Simulation summary

zinc-blende magnesium selenide, Se interstitial / r2SCAN+rVV10 with HSE06 band edges / (+/2+) level relative to the valence band maximum 0.17 eV / (+/2+) level's depth below the conduction band minimum 3.50 eV / (0/+) level relative to the valence band maximum 0.68 eV / (0/+) level's depth below the conduction band minimum 2.99 eV / (2-/0) level relative to the valence band maximum 3.46 eV / (2-/0) level's depth below the conduction band minimum 0.20 eV
CuGa₄RhSc₂ (No. 38), (001) slab, terminated by Sc over 2 Ga and Cu / r²SCAN / WF 3.74 eV
Ag₄CaSb₂ (No. 166), (0001) slab, terminated by Ag over Ag and Sb / r²SCAN / Ag surface-atom displacement along the outward normal, referenced to the slab center -0.43 Å
CdMgTe (11.4% Cd) (No. 216), chemically disordered alloy / r2SCAN+rVV10 / alloy mixing energy E_mix 0.8 meV/atom / interaction parameter Ω 0.016 eV per shared site / ρ_calc 4.01 g cm⁻³ / volume expansion relative to Vegard's rule -0.1 %
niobium iron antimonide (No. 216), H at an interstitial site, in the growth limit that most favours this defect / r2SCAN with HSE06 band edges / formation energy at the VBM for charge state +1 0.61 eV / formation energy at the VBM for charge state 0 1.87 eV / formation energy at the VBM for charge state -1 3.36 eV
C₃NTi₄ (No. 221), carbon–nitrogen anti-site defect pair, charge: 0 / r²SCAN / antisite pair formation energy (nearby sites) 0.05 eV
AsInSe₃ (No. 36), (010) slab, terminated by Se over Se and As / r2SCAN+rVV10 / surface formation energy 0.15 J m⁻²
Cu₄MgY (No. 216), (100) slab, terminated by Y over 2 Cu and, on the other side, terminated by 2 Cu over Mg / r²SCAN / surface energy averaged over both terminations 1.51 J m⁻² / average isotropic surface stress (positive = tensile) 1.6 N/m
α-bismuth orthotantalate, (010) slab, terminated by half a plane of Bi over O, from the bulk band edges / r²SCAN / CBM depth below vacuum 1.71 eV
Ga₆Gd (No. 125), neutral Gd vacancy, Gd-rich / r²SCAN / defect formation energy without geometry optimisation 3.52 eV / change in total magnetic moment 7.1 μ_B
Hg₂MgS₃ (No. 36), S vacancy, site 8b, x/a = 0.16, y/b = 0.33, z/c = 0.88 / r2SCAN+rVV10 with HSE06 band edges / (0/2+) level relative to the valence band maximum 0.91 eV / (0/2+) level's depth below the conduction band minimum 0.84 eV
ordered SrSe₀.₇₅S₀.₂₅ (No. 166), Sr interstitial / r2SCAN+rVV10 with HSE06 band edges (remark: further charges may be stable) / unpaired-electron count n_unp at a net charge of +2 0.00 / unpaired-electron count n_unp at a net charge of +1 1
C₂₀H₂₆MnN₄O₁₂S₂ (No. 2), (1-10) slab, terminated by H (out of MnC₂H₄N₂O₄) over C (out of C₄O), HN (out of H₂N), C (out of CH₂), H (out of HO₂), C (out of CH) and CH and, on the other side, terminated by H₂O (out of CH₂O) over 2 O (out of HO₂), 2 H, H, 2 H (out of CH₂), H (out of H₂N), C₃O (out of C₄O), CS, MnC₂H₃N₂O₄ (out of MnC₂H₄N₂O₄) and CS / r2SCAN+rVV10 / surface energy averaged over both terminations 0.27 J m⁻² / ESS − EV (filled surface states) 0.11 eV / offset of the empty surface band minimum below the bulk CBM 0.14 eV / average isotropic surface stress (positive = tensile) 0.3 N/m
silicon(IV) oxide (No. 122), C on the O site, in the growth limit that most favours this defect / r2SCAN with HSE06 band edges / ΔHf (EF = E_VBM + Eg/2) 3.95 eV
Cd₂HgS₃ (No. 36), La on the Hg site / r2SCAN+rVV10 with HSE06 band edges / (0/+) level relative to the valence band maximum 1.60 eV / (0/+) level's depth below the conduction band minimum 0.01 eV
Cu₄Pt (No. 87), (110) slab, terminated by Cu over Cu and Pt / r²SCAN / azimuthally averaged tensile surface stress 1.2 N/m
As₄O₉Y₂ (No. 2), (010) slab, terminated by O over Y / r²SCAN / O surface-atom displacement along the outward normal, referenced to the slab center -0.23 Å
wurtzite aluminium nitride, Li diffusing interstitially, q = +1 / HSE (remark: this method missed its lab check) / migration energy Em parallel to [0 0 1] 1.42 eV
zinc-blende Si₀.₅Ge₀.₅ (No. 216), defect pair of the Ge vacancy and the Si vacancy, atomically ordered alloy / HSE (remark: v_Ge–v_Si(0) can rearrange into a lower defect; v_Ge–v_Si can rearrange into a lower defect; v_Ge(0) can rearrange into a lower defect) / association energy for neutral pair from neutral constituents (energy cost of separating the pair) 1.94 eV
RbOH·H2O (Cmc21), Cl on O's site, site 4a at 0 0.16 0.49, in the growth that favours it most / r2SCAN with HSE06 band edges / formation energy at the VBM for charge state +1 -2.21 eV / formation energy at the VBM for charge state -1 5.87 eV
I₁₂La₆NaOs (No. 148), (11-20) slab, terminated by I over I, from the bulk band edges / r2SCAN+rVV10 / CBM depth below vacuum 3.81 eV
C-type yttrium sesquioxide, defect pair of Ca on the Y site and the Y vacancy / HSE (remark: Ca_Y–v_Y(-4) may not be converged) / defect magnetic moment μ in the q = -4 state 0 μ_B
BaF₄ (No. 11), (010) slab, terminated by BaF₄ over BaF₄, from the bulk band edges / r²SCAN / CBM depth below vacuum 5.92 eV
CuMgO₄V (No. 63), Mg vacancy, in the growth limit that most favours this defect / r2SCAN with HSE06 band edges (remark: further charges may be stable) / formation energy at the VBM for charge state -1 1.98 eV / formation energy at the VBM for charge state -2 3.35 eV